DFT results

Calculations on h-BN-like ZnO with 25% Cd substitution on the cation sublattice, layers constrained to be planar (pinned to the wurtzite polymorph's (0001) surface mesh, biaxial in-plane strain of +2%, cation disorder from a single Zn36Cd12O48 SQS) with DFT (LDA) (remark: not checked against measurements) yield an energy relative to the wurtzite film of 152.2 meV per formula unit.

With DFT-PBEsol, we obtain for layered hexagonal AlN co-doped with 16.7 cat% Mg and 16.7 cat% Hf, held flat (pinned to the wurtzite polymorph's (0001) surface mesh, biaxial in-plane strain of 0%, cation disorder from a single Al32Mg8Hf8N48 SQS) (remark: not checked against measurements) an energy relative to the wurtzite film of 222.2 meV per formula unit.

With DFT-PBEsol, we obtain for layered hexagonal AlN co-doped with 8.33 cat% Ca and 8.33 cat% Zr, held flat (pinned to the wurtzite polymorph's (0001) surface mesh, biaxial in-plane strain of +1%, cation disorder from a single Al40Ca4Zr4N48 SQS) (remark: not checked against measurements) an energy relative to the wurtzite film of 255.8 meV per formula unit.

With HSE06 on r²SCAN+rVV10 geometries, we obtain for h-BN-like ZnO with 25% Be substitution on the cation sublattice, layers constrained to be planar (pinned to the wurtzite polymorph's (0001) surface mesh, biaxial in-plane strain of -2%, cation disorder from a single Zn36Be12O48 SQS) (remark: not checked against measurements) an energy relative to the wurtzite film of 264.3 meV per formula unit.

With HSE06 on r²SCAN+rVV10 geometries, we obtain for AlN:Zr with compensating cation vacancies, layered hexagonal with the layers fixed flat, cation-site fractions 6.25% Zr and 2.08% vacant (pinned to the wurtzite polymorph's (0001) surface mesh, biaxial in-plane strain of 0%, cation disorder from a single Al44Zr3N48 SQS) (remark: not checked against measurements) an energy relative to the wurtzite film of 322.6 meV per formula unit.

With DFT-r2SCAN, we obtain for layered hexagonal GaN co-doped with 16.7 cat% Mg and 16.7 cat% Si, held flat (pinned to the wurtzite polymorph's (0001) surface mesh, biaxial in-plane strain of -2%, cation disorder from a single Ga32Mg8Si8N48 SQS) (remark: not checked against measurements) an energy relative to the wurtzite film of 605.1 meV per formula unit.

With DFT-PBEsol, we obtain for layered hexagonal GaN co-doped with 8.33 cat% Mg and 8.33 cat% Si, held flat (pinned to the wurtzite polymorph's (0001) surface mesh, biaxial in-plane strain of +2%, cation disorder from a single Ga40Mg4Si4N48 SQS) (remark: not checked against measurements) an energy relative to the wurtzite film of 420.0 meV per formula unit.

With DFT-r2SCAN, we obtain for layered hexagonal (held flat) AlN with Mg on 16.7% of the cation sites and Zr on 16.7% of the cation sites (clamped to the wurtzite phase's (0001) plane at -3% biaxial strain, one quasi-random Al32Mg8Zr8N48 cell) (remark: not checked against measurements) an energy relative to the wurtzite film of 478.4 meV per formula unit.

With HSE06 on r²SCAN+rVV10 geometries, we obtain for layered hexagonal GaN co-doped with 8.33 cat% Mg and 8.33 cat% Hf, held flat (pinned to the wurtzite polymorph's (0001) surface mesh, biaxial in-plane strain of +2%, cation disorder from a single Ga40Mg4Hf4N48 SQS) (remark: not checked against measurements) an energy relative to the wurtzite film of 351.3 meV per formula unit.

With DFT (LDA), we obtain for layered hexagonal GaN co-doped with 8.33 cat% Mg and 8.33 cat% Zr, held flat (pinned to the wurtzite polymorph's (0001) surface mesh, biaxial in-plane strain of 0%, cation disorder from a single Ga40Mg4Zr4N48 SQS) (remark: not checked against measurements) an energy relative to the wurtzite film of 431.2 meV per formula unit.

Calculations on layered hexagonal AlN co-doped with 8.33 cat% Ca and 8.33 cat% Ti, held flat (pinned to the wurtzite polymorph's (0001) surface mesh, biaxial in-plane strain of +2%, cation disorder from a single Al40Ca4Ti4N48 SQS) with DFT-PBEsol (remark: not checked against measurements) yield an energy relative to the wurtzite film of 192.7 meV per formula unit.

Calculations on layered hexagonal GaN co-doped with 16.7 cat% Ca and 16.7 cat% Hf, held flat (pinned to the wurtzite polymorph's (0001) surface mesh, biaxial in-plane strain of -2%, cation disorder from a single Ga32Ca8Hf8N48 SQS) with HSE06 on r²SCAN+rVV10 geometries (remark: not checked against measurements) yield an energy relative to the wurtzite film of 415.4 meV per formula unit.